Q: What does HSE06 ΔSCF on r²SCAN+rVV10 geometries give for a surface Al atom (bonded to H and 3 N; 1.9 Å below the adsorbate-free surface's top heavy atom) beside intact adsorbed SiH4 on AlN(0001), with three F for every four top Al atoms (coverage 1.00 per nm²) (remark: its lab check passed, but had no case like this; the slab has an unscreened polarization field; the slab's own field lowers the top's lines by roughly 0.55 eV against the substrate's; a bond of the surface opens)?
A: The Al 2p3/2 binding energy shift relative to the substrate peak is 0.28 eV.

Task: estimate the r²SCAN ΔSCF on r²SCAN+rVV10 geometries result for an Al atom (in C4H10AlO4; bonded to O and C, and to 3 O of the surface) of the adsorbed product of the step O-AlMe(OiPr)* + O3 → O-AlMe(OCMe2-OOOH)* (earlier: AlMe2(OiPr) monomer binds at O-H and loses Me as CH4) on hydroxylated α-Al2O3(0001), with 15.3 bridging OH per nm² (coverage 0.73 per nm²) (remark: not checked against measurements; the product may have lower forms).
Answer: Al 2p3/2 BE shift from Al coordinated to O and 2 C in dimethylaluminum isopropoxide (DMAI) vapor -1.80 eV, initial-state part of the Al 2p3/2 shift (relative to Al bonded to O and 2 C in gaseous AlMe2(OiPr)) -0.83 eV and final-state (screening) contribution to the Al 2p3/2 core-level binding-energy shift relative to Al bonded to O and 2 C in gaseous AlMe2(OiPr) -0.97 eV